## CdTeMoO6, free-standing 2D crystal, uniaxial strain εyy = -1.5%, y in-plane and ⊥ shortest lattice vector
PBE0@PBE results
theoretical energy band gap: 5.35 eV

## BaCuSF (P4/nmm)
DFT (LDA) results
theoretical energy band gap: 1.45 eV
experiment: band gap = 3.2 eV (P4/nmm, 298 K, bulk, undoped)